DFT results

formula  symmetry  functional  enthalpy of formation [eV per atom]
Nb4BBi2  I4/m  DFT (r2SCAN)  -0.28
K3CuTe2  No. 167  r2SCAN+rVV10  -0.90
BaIrAl  No. 62  DFT (r2SCAN)  -0.49
AgClF  No. 15  DFT (r2SCAN)  -0.93